DFT results

When the reaction Mo(CH2CHCH2)Cp(CO)2* → MoCp(CO)2* + CH2CHCH2* on Mo(110) precovered with 1.7 CH2CHCH2 per nm² (periodic surface cell of 1.75 square nanometres) is calculated with optB88-vdW//rev-vdW-DF2 (remark: the same calculation in rev-vdW-DF2 missed its lab check on clean surfaces' barriers; the clean surface's value is doubtful), the TS energy shift, covered minus clean surface, gas-referenced is 0.37 eV. We ran RPBE//rev-vdW-DF2 on the reaction Ru(C6H6)(chd)* → Ru(cyclo[CCHCHCHCHCH])(chd)* + H* on Ru(0001) precovered with 2.5 CN per nm² (1.59 nm² cell, chd: 1,3-cyclohexadiene) (remark: the clean surface's cell may differ in width) and found that its TS energy shift, covered minus clean surface, gas-referenced is -0.01 eV.